AsCoTe (P2$_{1}$3)
functional: SCAN+rVV10
remark: doubtful: it includes the strain energy of another functional's geometry
formation energy: -0.3 eV atom⁻¹

Ti2Si (P-62m)
functional: MS-PBEl
formation energy: -0.7 eV atom⁻¹

AgCs$_{2}$F$_{6}$Sc (Fm$\bar{3}$m)
functional: r2SCAN
formation energy: -3.2 eV atom⁻¹

Pd3In2Sb (Cmcm)
functional: r2SCAN
formation energy: -0.5 eV atom⁻¹